Computed values

[HSE06] tetragonal AgI (space group P4/nmm): calculated band gap = 2.43 eV [experiment: AgI (phase not stated): band gap 2.82 eV]